1. ZnAl2SiAs4 (space group I-42m), temperature: 300, grain: 20, mass of: Zn, mass: 27.0: Boltzmann equation in r2SCAN, with Zn's mass set to 27 mean lattice thermal conductivity in grains of 20 nm at 300 K by the Boltzmann equation in r2SCAN, with one element's mass changed 5.75 W/(m K)
2. In2MoN4 (indium molybdenum nitride) (space group Fd-3m, #227), temperature: 300, grain: 20, mass of: Mo, mass: 183.8: Boltzmann equation in r2SCAN+rVV10, with Mo's mass set to 183.8 mean lattice thermal conductivity in grains of 20 nm at 300 K by the Boltzmann equation in r2SCAN, with one element's mass changed 4.49 W/(m K)
3. MgZnS2 (magnesium zinc sulfide) (space group P-4m2, #115), temperature: 300, grain: 20, mass of: Zn, mass: 24.3: Boltzmann equation in r2SCAN+rVV10, with Zn's mass set to 24.3 mean lattice thermal conductivity in grains of 20 nm at 300 K by the Boltzmann equation in r2SCAN, with one element's mass changed 8.37 W/(m K)
4. chalcopyrite ZnSiP2 (space group I-42d), temperature: 300, grain: 20, mass of: Zn, mass: 28.0: Boltzmann equation in r2SCAN, with Zn's mass set to 28 mean lattice thermal conductivity in grains of 20 nm at 300 K by the Boltzmann equation in r2SCAN, with one element's mass changed 7.36 W/(m K)
5. cubic BaSnO3 (space group Pm-3m), temperature: 300, grain: 20, mass of: O, mass: 4.0: Boltzmann equation in r2SCAN, with O's mass set to 4 mean lattice thermal conductivity in grains of 20 nm at 300 K by the Boltzmann equation in r2SCAN, with one element's mass changed 6.99 W/(m K)
6. AlBN2 (space group P-4m2, #115), temperature: 300, grain: 20, mass of: B, mass: 27.0: Boltzmann equation in r2SCAN, with B's mass set to 27 mean lattice thermal conductivity in grains of 20 nm at 300 K by the Boltzmann equation in r2SCAN, with one element's mass changed 18.55 W/(m K)
7. AlAsSeZn (space group R3m, #160), temperature: 300, grain: 20, mass of: Zn, mass: 9.0: Boltzmann equation in r2SCAN+rVV10, with Zn's mass set to 9 mean lattice thermal conductivity in grains of 20 nm at 300 K by the Boltzmann equation in r2SCAN, with one element's mass changed 6.93 W/(m K)